First-principles data

LC-ωPBE-D3(BJ)/SMD//B3LYP-D4 predicts that the breaking in water of the tin–oxygen bond of Sn(OH)3-OSn(OH)3, a cluster mimicking SnO2, by NH2OH binding through its own oxygen (pathway with the entering group first bound to the metal, at 1 M etchant with 3 more explicit waters) (remark: this method missed its lab check; includes the metal's uptake of water; the metal may hold too few waters; forms with a further bridge, which can be much lower, were left out) has a relative Gibbs energy of the pre-reactive complex (25 °C, separated reactants as zero) of -84.7 kJ/mol, a relative Gibbs energy of TS1 (Sn-O formation, 25 °C, separated reactants taken as zero) of -51.7 kJ/mol, a relative Gibbs energy of intermediate 1 (bond intact, new group other than H2O on the metal center, 25 °C, separated reactants = 0) of -63.0 kJ/mol, a free energy at 25 °C of the second activated complex (2 hydrogen transfers) relative to the sum of the individual reactant free energies of -64.4 kJ/mol, a relative free energy of the bond-intact second intermediate bearing a new non-aqua ligand on the metal (25 °C, sum of isolated reactants set to zero) of -95.4 kJ/mol and a Gibbs free energy change at 25 °C from the separated reactants to the third transition state (2 H transfers) of -45.6 kJ/mol. PBE0-D3(BJ)/SMD//B3LYP-D4 predicts that Si-Ge bond oxidation in an aqueous medium with HO2⁻ as the oxidant (SiGe represented by a SiH2(GeH3)-GeH3 cluster) (multistep oxidation in 1 M etchant with 3 extra explicit solvent waters) (remark: this method missed its lab check) has a relative Gibbs energy of the pre-reactive complex (25 °C, separated reactants as zero) of 22.5 kJ/mol, a relative Gibbs energy of TS1 (Si-O formation, 25 °C, separated reactants taken as zero) of 33.6 kJ/mol, a ΔG of the adduct intermediate with respect to the separate reactants at 25 °C of 18.0 kJ/mol, a ΔG(TS2) vs. separated reactants (Ge–O forming, Si–Ge and O–O breaking, 25 °C) of 47.5 kJ/mol and a free energy of the product complex with respect to the isolated reactants at 25 °C of -398.2 kJ/mol. ωB97M-V/C-PCM//B3LYP-D4 predicts that the Si–Si bond-breaking reaction in H2O solution between the OH⁻ anion and the Si(OH)-Si backbond of the H-saturated Si9 single-dimer cluster representing the Si(100) surface (3 additional explicit H₂O, etchant at 1 mol L⁻¹, associative reaction path) (remark: this method missed its lab check) has a relative Gibbs energy of the pre-reactive complex (25 °C, separated reactants as zero) of -21.1 kJ/mol, an activation free energy ΔG‡ from the isolated reactants to TS1 at 25 °C (H transfer with formation of the Si-O bond) of 31.9 kJ/mol, a Gibbs free energy at 25 °C of adduct intermediate Int1 referenced to the infinitely separated reactants of -2.4 kJ/mol, a ΔG(TS2, Si–Si cleavage) vs. separated reactants at 25 °C of -0.6 kJ/mol, a Gibbs free energy of the second intermediate (bond cleaved, new group on the central atom) relative to the separated reactants at 25 °C of -23.8 kJ/mol and a Gibbs free energy of TS3 (H transfer) relative to the separated reactants at 25 °C of -10.1 kJ/mol. LC-ωPBE-D3(BJ)/SMD//B3LYP-D4 predicts that Si–Si scission of Si(SiH3)F2-SiH3 (a cluster representing silicon) by HF in combination with HCl in aqueous medium (reactants plus 3 explicit H2O, preformed etchant complex conc. 1 M, associative mechanism) (remark: this method missed its lab check) has a relative Gibbs energy of the pre-reactive complex (25 °C, separated reactants as zero) of 24.6 kJ/mol, an activation free energy ΔG‡ from the isolated reactants to TS1 at 25 °C (H transfer with formation of the Si-F bond) of 48.5 kJ/mol, a ΔG of the adduct intermediate with respect to the separate reactants at 25 °C of 43.7 kJ/mol, a ΔG(separated reactants → TS2) at 25 °C (H transfer with Si–Si bond breaking) of 123.1 kJ/mol and a free energy of the product complex with respect to the isolated reactants at 25 °C of -86.8 kJ/mol.